Simulation summary

[optB88-vdW//rev-vdW-DF2] SiH3 adsorbed on Ru/Si-terminated CsCl-type RuSi(110) precovered with 8.2 CH3 per nm², 0.97 nm² cell (remark: the same calculation in rev-vdW-DF2 missed its lab check on clean surfaces; the surface itself rearranges; the layer rearranges into a higher form than its reference, and a lower one may exist): formation energy (reference species: SiH4(g), H2(g)) = -0.42 eV, coverage-induced change in adsorption energy from the clean surface (positive if weaker) = 0.78 eV
[HSE06] oxygen vacancy (V_O) in the vicinity of the Al2SiO5/GaN(0001) interface, 4.0 Å into the amorphous Al2SiO5 from interface 1, the Ga face, (0001), of GaN against Al2SiO5, at a site bonded to 2 Al + 1 Si, Fermi level at the VBM of GaN, against O2 molecules (remark: one site in one model; a nearby site is lower; a lower state of another sort isn't counted; not checked against measurements): ΔEf, charge state 0 = 6.00 eV
[DD-PBE0] interstitial Cl in amorphous Ga-Zn oxide (Ga:Zn = 2:1), at a site where it rests at charge -1 as a chloride ion, with Cl bonded to Zn at 2.28 Å, Zn at 2.71 Å, Zn at 2.82 Å, Fermi level at the conduction band minimum, against ½Cl2 (remark: a learned potential made the glass; not checked against measurements; one site in one model): ΔEf (charge -1) = -2.00 eV
[r2SCAN+rVV10//rev-vdW-DF2] COH/HfSi(210) (Si termination, lattice parameters b < c < a) (remark: the same calculation in rev-vdW-DF2 missed its lab check): formation energy referenced to gas-phase CH4, H2O and H2 = 2.02 eV